Formula & Space group & Theory & Remark & ΔE$_{mix}$ vs. I4/mmm HfV$_2$In$_4$ and I4/mmm HfV$_2$Al$_4$ [meV per atom] \\
\hline
orthorhombic HfV$_2$Al$_3$In & Fmm2 & DFT (LDA) & doubtful: it includes the strain energy of another functional's geometry & 16.30 \\